{"formula": "a-GaZnO (Ga:Zn = 5:1)", "case": "Ga atom (neighbours O at 1.83, 1.94, 1.98 and 2.20 Å; H at 1.55 Å; nearest metal Ga at 3.00 Å; 1.55 Å from the defect) at interstitial H (charge -1; as H on metal; nearest metals Ga at 1.5 Å, Ga at 2.4 Å, Ga at 2.6 Å, Ga at 3.0 Å and Ga at 3.1 Å)", "xc": "HSE06 on r2SCAN geometries", "remark": "such values missed their lab check; a learned potential made the glass; usually not the lowest form at this charge", "C_Q (e²qQ/h) of ⁷¹Ga [MHz]": -24.1, "electric-field-gradient (EFG) asymmetry η": 0.77}
{"formula": "the aqueous oxidation of the Si-Sn bond of SiH3-SnH3 (a cluster model of SiGeSn) by HO2⁻", "case": "3 further explicit waters, etchant at 1 mol/L, multistep oxidation", "xc": "LC-ωPBE-D3(BJ)/SMD//B3LYP-D4", "remark": "this method missed its lab check", "relative free energy ΔG of the adduct IM1 at 25 °C (separated reactants taken as zero) [kJ mol⁻¹]": 27.3, "Gibbs free energy of the second intermediate (bond cleaved, new group on the central atom) relative to the separated reactants at 25 °C [kJ mol⁻¹]": 15.7, "relative Gibbs free energy G_rel of TS3 versus separated reactants, Sn-O formation and O-O bond breaking, 25 °C [kJ mol⁻¹]": 64.7}
{"formula": "YF3(010)", "case": "ligand transfer F* + HCl → Cl* + HF, which hands Cl to a top Y atom (originally bonded to 8 F), 1.66 nm² cell", "xc": "r2SCAN+rVV10", "QTAIM charge of the reacting Y atom in the transition state [e]": 2.42, "QTAIM charge of the reacting F atom in the transition state [e]": -0.76, "QTAIM charge of the reacting H atom in the transition state [e]": 0.63, "QTAIM charge of the reacting Cl atom in the transition state [e]": -0.66}
{"formula": "BN", "sg": "F-43m", "case": "Zn on B's site, charge 0, spin 1/2, about C3v symmetry", "xc": "PBEsol on HSE06 geometries", "spin population summed over all B atoms [electrons]": 0.04, "spin population summed over all N atoms [electrons]": 0.87, "spin population summed over all Zn atoms [electrons]": 0.08}
{"formula": "GaAl7N8", "sg": "Cm", "case": "interstitial Ar, an ordered alloy", "xc": "r²SCAN", "remark": "this charge state isn't settled", "nearest-neighbour distance dNN of Ar (neighbour: Al), charge -2 [Å]": 2.09}
{"formula": "monoclinic HfO2", "sg": "P21/c", "case": "C on O's site next to Lu on Hf's site, charge +2, spin 1/2, on the O site with 3 Hf at a mean 2.08 Å, about C1 symmetry, nucleus: Lu with 6 O at 2.13 to 2.28 Å and 1 C at 2.65 Å, part of the defect, 2.65 Å from the atom with the most spin", "xc": "r2SCAN on HSE06 geometries", "remark": "the isotropic part lacks core polarization", "isotropic hyperfine constant a_iso of lutetium-175 [MHz]": -11.2, "anisotropic ¹⁷⁵Lu hyperfine constant b (A∥ = a + 2b) [MHz]": 1.53}
{"formula": "stibnite Sb2S3", "sg": "Pnma", "case": "Mo on Sb's site, on the 4c site with 5 S neighbours at a mean 2.70 Å", "xc": "HSE", "remark": "less sure for a partly filled d or f shell; a charge may not be stable", "(+3/+2) charge transition level above the VBM [eV]": 0.32, "(+3/+2) charge transition level below the CBM [eV]": 1.51, "(+2/+1) charge transition level above the VBM [eV]": 0.53, "(+2/+1) charge transition level below the CBM [eV]": 1.30, "(+1/0) charge transition level above the VBM [eV]": 0.64, "(+1/0) charge transition level below the CBM [eV]": 1.19}
{"formula": "α-Al2O3", "sg": "R-3c", "case": "Ca on Al's site next to Ge on Al's site, charge +1, spin 1/2, about C1 symmetry, nucleus: O with 4 Al at 1.84 to 1.98 Å, 2.8 Å from the atom with the most spin", "xc": "DD-PBE0 on HSE06 geometries", "a_iso(¹⁷O) [MHz]": -3.69, "axial component of the ¹⁷O hyperfine tensor, (A∥ − A_iso)/2 [MHz]": -3.80, "CQ(¹⁷O) [MHz]": 2.24, "Voronoi atomic spin population ρ [electrons]": 0.020}
{"formula": "a shorted capacitor of tetragonal (P4mm) BaTiO3 (001) between Pt(001) electrodes", "case": "17 cation planes thick, ending in BaO, fcc Pt strained to fit the film, abrupt single-domain model, with Sr in place of all the outermost cations at its top interface, polarized away from the top interface", "xc": "r2SCAN+rVV10", "remark": "not checked against measurements", "fraction of the bulk out-of-plane polarization retained at the center of the film [%]": 106}
{"formula": "Si-Cl bond cleavage in Si(SiH₃)₃-Cl (cluster model of halogen-etched Si) by aqueous HF₂⁻", "case": "no additional explicit H2O molecules, 1 mol/L etchant, associative route", "xc": "PBE0-D3(BJ)/SMD//B3LYP-D4", "remark": "this method missed its lab check; with so few waters the separated reactants lie too high, so the etchant seems too reactive", "Gibbs free energy of association of the separated reactants into the reactant complex at 25 °C [kJ mol⁻¹]": 30.8, "G(adduct intermediate) − G(separated reactants) at 25 °C [kJ mol⁻¹]": -7.6, "ΔGPC relative to isolated reactants (T = 25 °C) [kJ mol⁻¹]": -22.2}
{"formula": "α-quartz SiO₂", "sg": "P3₂21", "case": "Ge_{Si}-Hᵢ complex, total magnetic moment 0 μB for q = +1 and 1 μB for q = 0", "xc": "HSE", "remark": "it has rearranged away from the named sites; one charge is never the lowest (negative U); one vibration describes it poorly; such values missed their lab check", "Huang–Rhys factor in charge state +1, starting from the geometry of charge state 0": 84, "effective vibrational energy ħΩ of the charge +1 state along the +1/0 configuration coordinate [meV]": 35, "Huang–Rhys factor in charge state 0, starting from the geometry of charge state +1": 72, "effective vibrational energy ħΩ of the charge 0 state along the +1/0 configuration coordinate [meV]": 29, "full width at half maximum of the emission band at 0 K for hole capture at charge 0 [eV]": 0.57}
{"formula": "the reaction CO* → C* + O* on Si-terminated NbSi2(10-12) precovered with 13.7 Si per nm²", "case": "1.53 nm² cell", "xc": "optB88-vdW//rev-vdW-DF2", "remark": "the same calculation in rev-vdW-DF2 missed its lab check on clean surfaces' barriers; the surface itself rearranges; the layer has a lower arrangement that the search missed", "ETS − EIS, with the adsorbed reactant as initial state [eV]": 0.75}
{"formula": "adsorbate-free Rh (111) facet", "case": "Pt atom (bonded to 4 C, and to 3 Rh of the surface) of intact adsorbed Pt(MeCp)Me3, at a coverage of 1.01/nm²", "xc": "RPBE ΔSCF on r2SCAN+rVV10 geometries", "remark": "not checked against measurements; partly dissociated, with a bond stretched by over 18%; less sure for a transition metal in a compound", "core-level Pt 4f7/2 binding-energy shift (relative to Pt bonded to 8 C in gaseous Pt(MeCp)Me3, after adding the adsorbate-free surface's work function) [eV]": -1.40}
{"formula": "a-InZnO (In:Zn = 2:1)", "case": "In atom (bonded to 6 O; 3.79 Å from the defect) at an O vacancy (charge 0; the missing O was bonded to 4 In; nearest metals In at 2.0 Å, In at 2.0 Å, In at 2.5 Å, In at 2.6 Å and In at 3.3 Å)", "xc": "r²SCAN", "remark": "such values missed their lab check, which had only other elements; a learned potential made the glass; it may ionize in a larger cell; includes a lasting rearrangement of the glass", "¹¹⁵In quadrupolar coupling constant C_Q [MHz]": 171, "electric-field-gradient (EFG) asymmetry η": 0.71}
{"formula": "underdense amorphous InGaZnO₄ of density 5.53 g/cm³", "case": "Ga atom (bonded to 4 O; 2.93 Å from the defect) at an O vacancy with one H 2.2 Å away (charge -1; as H on metal; the missing O was bonded to 2 In and 1 Ga; the metals nearest to the vacant site are In at 1.4 Å, In at 1.9 Å, Ga at 2.9 Å, Zn at 3.0 Å and Ga at 3.1 Å)", "xc": "r²SCAN", "remark": "such values missed their lab check; a learned potential made the glass; it may ionize in a larger cell; metals trap two of the electrons, and in HSE06 such forms are almost never as stable as charge +1", "C_Q (e²qQ/h) of ⁷¹Ga [MHz]": 14.6, "electric-field-gradient (EFG) asymmetry η": 0.35}
{"formula": "the transition state of the gas-phase protolysis WBr5 + CH3CH2OH → W(CH3CH2O)Br4 + HBr", "case": "doublet path", "xc": "ωB97X-D3(BJ)", "forming H–Br bond length [Å]": 1.57, "Mayer bond index for the forming H-Br bond": 0.69}